| Compound | Symmetry | Case | Method | Remark | Result |
|---|---|---|---|---|---|
| Sb6S4Te5 | Cm | atomically thin sheet, N = 2 layers | r²SCAN+D3(BJ) | - | cleaving energy 0.30 J/m2 |
| Sr4Bi2O | P21/m | neutral Sr vacancy (V_Sr) (site 2 of 3), periodic cell with 28 atoms | vdW-DF-C09 | - | theoretical largest Eg near the Fermi energy 0.373 eV; theoretical HOMO-LUMO gap 0.373 eV |
| Sc6RuCo | I4/mmm | (100) surface, 8.9 Å film | r²SCAN | doubtful | surface energy γ 1.44 J/m2 |
| La3In2Ga | P-3m1 | - | PBEsol | - | volume per atom 28.3 Å^3/atom |
| FeCo2Si2 | Pmma | - | r²SCAN | doubtful: it includes the strain energy of another functional's geometry | formation energy -0.26 eV/atom |
| FeIr6Pt | P4/mmm | neutral Pt vacancy, 32-atom cell | LDA | doubtful | total magnetic moment per cell 7.341 Bohr magnetons |
| HfMoN2 | Pnma | (100) face, slab thickness = 10.9 Å | PBEsol | - | workfunction 4.46 eV |
| Ca4Ag2Ga | R-3m | - | PBEsol | - | formation energy -0.28 eV/atom |
| A15 Nb3Pt | - | Mn replacing Pt (Mn_Pt), 1 out of 8 | vdW-DF2 | - | density of states within about 0.4 eV of the Fermi energy 1.050 states/eV per atom |
| ZrSi2 | C2/c | Ga replacing Si (Ga_Si) (next to 2 Si and 6 Zr), 1 out of 20 | LDA | - | density of states within about 0.4 eV of the Fermi energy 0.235 states/eV per atom |
| RhAuCu2 | P4/mmm | (110) surface, 7.8 Å film | r²SCAN | - | workfunction 4.97 eV |
| Zr2RhPt3Si4 | P-4m2 | neutral Si vacancy (site 3 of 3), 40-atom cell, from the pure elements | r²SCAN+SOC | doubtful: it includes the strain energy of another functional's geometry | ΔEf 3.46 eV |
| CaPd12 | P6/mmm | Ni replacing Pd (Ni_Pd) (10-fold site), 1 out of 36 | r²SCAN+rVV10 | - | density of states within about 0.4 eV of the Fermi energy 1.279 states/eV per atom; spin polarisation of the electronic states near the Fermi level -7.52 %; maximum local spin moment 1.208 Bohr magnetons |
| Zr2Ti2VN5 | I4mm | neutral vanadium-on-Zr antisite (site 1 of 2), periodic cell with 50 atoms | r²SCAN | - | density of states within about 0.4 eV of the Fermi energy 0.444 states/eV per atom; spin polarisation of the electronic states near the Fermi level 15.41 %; total magnetic moment per cell 10.78 Bohr magnetons; maximum local spin moment 1.700 Bohr magnetons |
| Cs2NiCl5 | I4mm | - | HSE06 | - | bulk modulus K 10 GPa |
| Cs3FeBr5 | I4/mcm | Cl replacing Br (Cl_Br) (next to 1 Fe), 1 out of 20 | r²SCAN+rVV10 | - | total magnetic moment per cell 16 Bohr magnetons; maximum local spin moment 3.499 Bohr magnetons |
| NdTlS2 | R-3m | Bi substituting for Nd, 1 in 7 | r²SCAN | - | substitution energy E_sub 4.89 eV |
| NbV4Mn5 | P4/mmm | (101) surface, 8.5 Å film | HSEsol | - | workfunction 4.01 eV |
| SnGeO4 | C2/m | neutral Ge vacancy (V_Ge), 36-atom supercell, elemental reference states | r²SCAN | - | ΔEf 11.37 eV |
| CaLaS2 | P4/mmm | (110) surface, 14.3 Å film | optB88-vdW | - | density of states within about 0.2 eV of the Fermi energy 0.335 states/eV per atom |
| Cs2TcF6 | P-3m1 | (11-20) face, slab thickness = 9.3 Å | PBEsol | - | surface energy γ 0.27 J/m2 |
| Ga3TeSeS | Cm | - | HISS+SOC | doubtful | average electron effective mass 0.36 mₑ |
| RuCo5Cu2 | Immm | - | SevenNet-l3i5 (machine-learned potential) | - | formation energy 0.15 eV/atom |
| AgAlTe2 | I-42d | P replacing Te (P_Te), 1 out of 16 | r²SCAN | - | lattice constant a 6.337 angstrom; c-axis length 11.96 angstrom; mean dopant–neighbour distance over the 4 closest atoms 2.385 angstrom; relative change in volume per atom -2.343 % |
| Y2CuSe | Cmcm | (100) surface, 11.6 Å film | r²SCAN+D3(BJ) | - | density of states within about 0.2 eV of the Fermi energy 0.684 states/eV per atom |
| VCuGa2 | P4/mmm | - | r²SCAN+SOC | - | density of states within about 0.4 eV of the Fermi energy 0.332 states/eV per atom |
| MgTaRh2 | P4/mmm | (110) surface, 6.4 Å film | r²SCAN | doubtful: it includes the strain energy of another functional's geometry | surface energy γ 1.91 J/m2 |
| Cu2SiO3 | Cmc21 | - | PBEsol | doubtful: it relaxed to a cell whose proportions differ from the given one's by over 8% | volume per atom 11.8 Å^3/atom |
| Ga7As6Sb | I-4m2 | neutral Ga vacancy (site 4 of 4), 28-atom cell, from the pure elements | PET-OMat-S (machine-learned potential) | - | ΔEf 3.01 eV |
| Ti5TaSb2 | P-4m2 | neutral Ti-on-Ta antisite, 32-atom cell | r²SCAN | - | density of states within about 0.4 eV of the Fermi energy 1.325 states/eV per atom |
| LaYPt2 | Amm2 | Zr replacing La (Zr_La), 1 out of 6 | r²SCAN | - | lattice constant a 4.511 angstrom; b lattice parameter 3.828 angstrom; c-axis length 10.72 angstrom; mean dopant–neighbour distance over the 7 closest atoms 2.886 angstrom; relative change in volume per atom -2.262 % |
| orthorhombic MnCoGe | - | (001) face, slab thickness = 7.0 Å | HSE06 | - | density of states within about 0.2 eV of the Fermi energy 0.207 states/eV per atom; spin polarisation of the electronic states near the Fermi level 26.12 %; maximum local spin moment 3.977 Bohr magnetons |